Ir3 La2 Pt1 Sn4 in P-4m2 by MS-PBEl → electronic density of states near the Fermi level (within about 0.4 eV) 0.635 states/eV per atom